Simulation summary

* conversion of adsorbed CHCHCCH and adsorbed oxygen into adsorbed CHCCHC and adsorbed OH on Ru(10-15): harmonic transition-state theory on r2SCAN+rVV10//rev-vdW-DF2 (remark: the same calculation in rev-vdW-DF2 missed its lab check on barriers) log10 of the forward rate constant in s⁻¹ (200 °C, per site at unit coverages) -0.7, log10 of the forward rate constant in s⁻¹ (300 °C, per site at unit coverages) 1.7, log10 of the forward rate constant in s⁻¹ (400 °C, per site at unit coverages) 3.4, log10 of the backward rate constant in s⁻¹ (300 °C, per site at unit coverages) 3.2
* (010) surface of fluorinated β-Ga2O3, 11.6 F atoms/nm², reaction GaI* + F* + SiI4(g) → GaI2* + SiFI3(g) at a top Ga atom (originally bonded to 3 F and 2 O), A = 1.37 nm² per surface cell: HSE06-D3(BJ)//r2SCAN+rVV10 (remark: not checked against measurements; a state may be metastable; the surface is metastable, as it has a lower form) reaction energy of the ligand's uptake -0.31 eV
* second transition state in the aqueous cleavage of the Si-O bond of SiH2(OSiH3)-OSiH3 (a cluster model of hydrogen silsesquioxane) by HF, 3 further explicit waters, etchant at 1 mol/L, associative path; at this point: Si-O breaks and 2 H transfers: ωB97M-V/SMD//B3LYP-D4 Si-O Wiberg bond order (bond to the leaving group) 0.49, intrinsic atomic orbital charge on the central Si 1.38 e, intrinsic atomic orbital charge on the leaving O -1.00 e
* amorphous form of InGaZnO4, Zn atom (bonded to 4 O; to 5 O without the defect; 3.59 Å from the defect) at an O vacancy holding two H (charge +2; as one H on metal and a hydroxyl; the missing O was bonded to 3 In; nearest metals In at 2.0 Å, In at 2.1 Å, In at 2.3 Å, Zn at 3.1 Å and In at 3.2 Å): r²SCAN (remark: such values missed their lab check; a learned potential made the glass) quadrupole coupling C_Q of ⁶⁷Zn -23.6 MHz, field-gradient asymmetry η 0.49
* IrCl(CO)3* + Si(CH3)3* → Ir(CO)3* + SiCl(CH3)3* on Ir(111): r2SCAN+rVV10//rev-vdW-DF2 (remark: the same calculation in rev-vdW-DF2 missed its lab check) activation barrier from the separately adsorbed reactants 1.52 eV
* cubic In2O3, indium–oxygen divacancy (V_{In}–V_{O}), charge 0, spin 1/2, on the In site with 6 O at a mean 2.19 Å, about C1 symmetry, nucleus: In with 6 O at 2.05 to 2.28 Å, 2.28 Å from the atom with the most spin: DD-PBE0 on HSE06 geometries (remark: this charge is never the stable one; the isotropic part lacks core polarization) isotropic ¹¹⁵In hyperfine coupling a -53.2 MHz, axial ¹¹⁵In hyperfine coupling b (A∥ = a + 2b) -2.07 MHz
* a-HfO2/a-In2O3 stack, O vacancy with added NH (charge +4; 1.3 Å into the amorphous In2O3 from the interface; nearest its centre are O at 0.9 Å, H at 1.4 Å and N at 1.4 Å) in a stack: PBEsol on HSE06 geometries (remark: atoms' shifts narrowly missed their lab check; one small model of the interface; includes a wider rearrangement of the stack; atoms move off their sites; the passivant doesn't stay bonded at the defect) initial-state O 1s binding-energy shift caused by the defect (one atom 0.9 Å from the defect's centre) 2.79 eV, initial-state O 1s binding-energy shift caused by the defect (one atom 1.8 Å from the defect's centre) 2.96 eV, initial-state O 1s binding-energy shift caused by the defect (one atom 2.3 Å from the defect's centre) 1.28 eV, initial-state In 3d binding-energy shift caused by the defect (one atom 2.7 Å from the defect's centre) 0.79 eV, initial-state O 1s binding-energy shift caused by the defect (one atom 2.7 Å from the defect's centre) 0.47 eV, initial-state In 3d binding-energy shift caused by the defect (one atom 2.8 Å from the defect's centre) 0.70 eV
* reaction SF4Cl(g) → SF3Cl(g) + F(g): CCSD(T)//ωB97X-D3(BJ) (remark: not checked against measurements) bond dissociation energy at 0 K 1.81 eV
* clean m-HfO2(-111), surface O atom (bonded to 2 Hf, and to Si of the adsorbate; level with the adsorbate-free surface's top heavy atom) beside intact adsorbed SiCl4, surface coverage 0.76 nm⁻²: HSE06 ΔSCF on r2SCAN+rVV10 geometries (remark: its lab check passed, but had no case like this; at best metastable, as a reacted form is lower) core-level O 1s binding energy (from the vacuum level of the adsorbate-free surface, calibrated to one measured line) 535.87 eV, core-level O 1s binding-energy shift (relative to the substrate's own line) 0.38 eV
* the reaction HCHO* → CH2* + O* on Si-terminated IrSi(011) (axes b < a < c): harmonic transition-state theory on r2SCAN+rVV10//rev-vdW-DF2 (remark: the same calculation in rev-vdW-DF2 missed its lab check on barriers) log10 of the forward rate constant in s⁻¹ (200 °C) -0.5, log10 of the forward rate constant in s⁻¹ (300 °C) 1.9, log10 of the forward rate constant in s⁻¹ (400 °C) 3.6, log10 of the backward rate constant in s⁻¹ (300 °C, per site at unit coverages) 4.2, log10 of the reaction probability per collision from the gas (300 °C) 0.0
* CF3C(O)2CHC(CF3)O adsorbed on the Rh(211) surface: RPBE//rev-vdW-DF2 (remark: the same calculation in rev-vdW-DF2 missed its lab check) formation energy (against H2O(g), CH4(g), HF(g) and H2(g)) 13.04 eV
* reversible dissociation of CH3N5(aq) to CH2N5⁻(aq) and H⁺(aq), ligand, in any protonation state: 5-aminotetrazolate: DLPNO-CCSD(T)/CBS//B3LYP-D4 plus ωB97M-V/SMD solvation with no outer waters and a literature proton hydration energy (remark: the same calculation in ωB97M-V/SMD missed its lab check; the method's mean absolute error on like measurements is 3.2 log units) pKa at 25 °C 8.0
* bare TiN(100) versus amorphous Si3N4 with 4.3 NH2 and 4.3 NH per nm², initial uptake of (1-ethyl-1,4-cyclohexadiene)(ethylbenzene)ruthenium after the inhibitor trimethoxy(propyl)silane (100 Pa; a layer with a one-molecule gap in each cell wherever it stays), precursor at 10 Pa: transition-state theory on r2SCAN+rVV10 (no better than guessing on published processes) (remark: this method missed its lab check on sticking probabilities; first steps on ideal surfaces, not a film's selectivity; one patch of a glass that a learned potential made; the slab has a lower form; this approach missed its lab check on selectivity) log10 of the uptake rate on TiN(100) over that on Si3N4 (250 °C) 7.9, log10 of the uptake rate on TiN(100) over that on Si3N4 (350 °C) 6.2
* CH2N* → HCN* + H* on the Si-terminated (10-11) surface of hexagonal MoSi2: rev-vdW-DF2 (remark: not checked against measurements) reaction energy (each species adsorbed separately) -0.18 eV
* a free-standing (001) film of 8 cation layers cut from polar orthorhombic (Pca21) ZrO2, polar axis c, in-plane lattice relaxed, with areas as cut, bare, faces named by its polarization as cut: r2SCAN+rVV10 (remark: not checked against measurements; the film left that phase as it relaxed, and what it became depends on the search) mean bond length in cation layer 7 (counted from the polarization's positive face) 2.120 Å, mean bond length in cation layer 8 (counted from the polarization's positive face) 2.060 Å
* zincblende GaP, Ga vacancy (V_{Ga}), charge -1, spin 1, about C3v symmetry, nucleus: P with 4 Ga at 2.36 to 2.39 Å, 3.91 Å from the atom with the most spin, mean of 6 alike: PBEsol on HSE06 geometries net spin on the atom (in its Voronoi cell) 0.042 electrons